First-principles data

When FeMn5 [P4/mmm] is calculated with HSE06, the calculated energy gap is 0.00 eV. When NbMo2Se4Te2 [P-6m2] (uniaxially strained by +1.6% along [11-20]) is calculated with TM, the calculated energy gap is 0.00 eV. We ran MN12-SX on ordered Ta0.5Nb0.5I3Br [C2] and found that its calculated energy gap is 1.05 eV. When ordered Ti0.5Zr0.5N [C2/m] (uniaxially strained by +1.6% along [010]) is calculated with r2SCAN, the calculated energy gap is 0.00 eV. When CSe2 [Cmce] is calculated with LDA, the calculated energy gap is 1.30 eV. When Mo2Co3Al [Cmmm] is calculated with PBEsol, the calculated energy gap is 0.00 eV. When ordered MgTe0.2Se0.8 [Immm] is calculated with vdW-DF, the calculated energy gap is 1.13 eV. When Zr2V3Mo2 [R-3m] is calculated with HSE06, the calculated energy gap is 0.00 eV.